Calculated properties

orthorhombic Pb3HfTi2O9 [Pmm2, No. 25]; SevenNet-l3i5 (machine-learned potential) (remark: without LO-TO splitting); highest optical phonon frequency at Γ 704 cm^-1
δ-TiN; DFT-r2SCAN (remark: without LO-TO splitting); highest optical phonon frequency at Γ 523 cm^-1
In4PSb3 [Pmm2]; DFT-PBEsol (remark: without LO-TO splitting); highest optical phonon frequency at Γ 289 cm^-1
hexagonal BaScSiH [P-6m2, No. 187]; PET-OMat-S (machine-learned potential) (remark: without LO-TO splitting); highest optical phonon frequency at Γ 746 cm^-1